Relaxed structures from a DFT study of the gas-phase oxidative addition Pt(CH3)2(cod) + SiH2Cl2 → Pt(SiH2Cl)(CH3)2(cod)Cl; cod: 1,5-cyclooctadiene

They can include metastable forms and fragments. Learned potentials proposed many of the starting structures.

A free molecule (10 C, 2 Cl, 20 H, 1 Pt and 1 Si atoms, singlet), relaxed in ωB97X-D3(BJ):
34
pbc="F F F"
Pt -0.085 -0.246 -0.978
C -0.715 -2.134 -0.356
H -0.58 -2.867 -1.163
H -0.142 -2.486 0.512
H -1.783 -2.136 -0.089
C 1.047 -1.3 -2.324
H 1.568 -0.581 -2.969
H 1.773 -1.885 -1.738
H 0.483 -2.009 -2.951
C -1.438 0.379 0.936
H -2.402 0.051 0.534
C -0.939 1.558 0.461
H -1.509 2.06 -0.324
C 0.165 2.365 1.121
H -0.007 3.422 0.871
H 0.032 2.286 2.211
C 1.625 2.032 0.739
H 1.893 2.602 -0.158
H 2.293 2.379 1.549
C 1.927 0.581 0.457
H 2.659 0.391 -0.336
C 1.451 -0.479 1.15
H 1.823 -1.472 0.879
C 0.583 -0.374 2.388
H 0.881 0.528 2.941
H 0.82 -1.221 3.051
C -0.945 -0.366 2.156
H -1.313 -1.399 2.094
H -1.437 0.07 3.044
Cl 0.484 1.759 -2.217
Si -1.63 -0.435 -2.637
H -2.188 -1.807 -2.713
H -1.144 -0.036 -3.97
Cl -3.249 0.771 -2.17
